Calculated properties

| Formula | Symmetry | System | Theory | Remark | Result |
|---|---|---|---|---|---|
| a-SiO_x with x = 1.5 (simulation cell: Si44O66) | - | reaction Si-O + HF → Si-F + H-O of one molecule with one Si-O bond, at one 1.65 Å bond picked for a low transition state, with the attacked Si bonded to 3 O and 1 Si, and the leaving O to 2 Si at an angle of 136° to the bond | r2SCAN on r2SCAN+rVV10 geometries | the same calculation in r2SCAN+rVV10 missed its lab check on reaction energies; the glass is a bond-switching model | energy change on reaction, starting from the free gas and the gas-free glass (negative when favoured) -0.17 eV |
| the gas-phase dissociative ionization e⁻ + BHCl2 → BCl2⁺ + H + 2 e⁻ | - | - | PBE0-D3(BJ)//ωB97X-D3(BJ) | not checked against measurements | thermochemical threshold at 0 K 11.71 eV |
| Al2O3 (amorphous) | - | reaction Al-O + H2 → Al-H + H-O of one molecule with one Al-O bond, at one 1.72 Å bond picked for a low transition state, with the attacked Al bonded to 4 O, and the leaving O to 3 Al at angles of 127° and 148° to the bond, in the product | r2SCAN+rVV10 | a learned potential made the glass; other bonds change too; the attacked bond doesn't fully break | Bader charge on the attacked Al atom 2.48 e; Bader charge on the leaving O atom -1.49 e; net Bader charge on the reacting molecule's attacking H -0.77 e; Bader effective charge of the H atom that undergoes transfer 0.63 e |
| dried amorphous SiO2 surface exposing strained Si sites (free OH density 1.4 nm⁻²) | - | MoCl5 adsorbed on a full inhibitor layer of butanethiol (bound by BuSH → C4H9S* + H*; 0.7 per nm²), 1.45 nm² cell, gas at 10 Pa | transition-state theory on optB88-vdW//r2SCAN+rVV10 | not checked against measurements; one patch of a glass that a learned potential made; the slab has a lower form; with estimated vibrations | log₁₀ of the equilibrium fractional surface coverage of the undissociated molecule at 400 °C, reactions excluded -7.6 |
| adsorbed CNH2 on Si-terminated TaSi2(10-12) | - | - | r2SCAN+rVV10//rev-vdW-DF2 | the same calculation in rev-vdW-DF2 missed its lab check; the surface itself rearranges | reaction energy to form it from the gases CH4, NH3 and H2 1.32 eV |
| 3C-SiC | F-43m | interstitial Al | r2SCAN with HSE06 band edges | a lower state may be missing; a further charge may be stable | most positive stable charge 3 e; lowest stable defect charge state 1 e |
| ZrBi | Cmcm | r2SCAN structure, axes a < b < c | PBEsol + Boltzmann transport with a constant relaxation time | the same calculation in r2SCAN missed its lab check on Hall coefficients for a constant mean free path | initial slope dρ_H/dB of the ordinary Hall resistivity for B ∥ a at 295 K (negative if electron-like) -7.59 ×10⁻¹⁰ m³/C; ordinary Hall effect (OHE) coefficient in a weak b-axis magnetic field at 295 K (negative for electrons) 7.27 ×10⁻¹⁰ m³/C; R_H (ordinary, B → 0, B ∥ c, T = 295 K, negative if electron-like) 0.010 ×10⁻¹⁰ m³/C; direction-averaged ordinary low-field Hall coefficient R_H at 295 K (negative for electrons) -0.103 ×10⁻¹⁰ m³/C |
| elementary step cyclo[C(CH2CH3)(O)CHCHCHCH]* → (EtCp)* + O* over Mo(110) | - | - | harmonic transition-state theory on optB88-vdW//rev-vdW-DF2 | the same calculation in rev-vdW-DF2 missed its lab check on barriers | lg(k_fwd/s⁻¹) at 200 °C 11.0; lg(k_fwd/s⁻¹) at 300 °C 11.4; lg(k_fwd/s⁻¹) at 400 °C 11.7; log10 of the site-normalized backward rate constant in s⁻¹ at unit coverages, 300 °C -3.3 |
| Si-substituted InGaZnO4 (R3m, 25% of the Zn sublattice, 3.1×10²¹ cm⁻³) | - | crystal with Ga and Zn in separate layers, periodic array of neutral dopants, at the undoped r2SCAN lattice, no spin-orbit coupling | HSE06 on r2SCAN geometries | this method missed its lab check | rigid-band optical mass m*_opt along c of the undoped crystal at matched electron density 1.05 m₀; m_opt,⊥c (undoped host, RBA, matched electron concentration) 0.673 m₀ |
| the gas-phase ion-pair formation e⁻ + SiMe2(SMe) → SiMe(SMe)⁺ + CH3⁻ + e⁻ | - | - | ωB97M-V//ωB97X-D3(BJ) | not checked against measurements | thermochemical threshold at 0 K 9.98 eV |
| 4H polytype of SiC (P6₃mc) in which aluminum occupies 1.56% of the silicon sites (7.6×10²⁰ dopants per cm³) | - | periodic array of neutral dopants, site beside 4 C (hexagonal), at the undoped r2SCAN lattice, site symmetry 3m, no spin-orbit coupling | TASK on r2SCAN geometries | not checked against measurements; another form is close in energy, and other methods may prefer it | E_V − E_F (undoped host with the same number of holes in jellium) 0.138 eV |
| titanium–xenon neutral-atom pair in isolation | - | lowest electronic state found, relative to the separate atoms | scalar-relativistic CCSD(T) | not checked against measurements | interatomic potential at 2.8 Å 0.577 eV; interatomic potential at 3 Å 0.376 eV |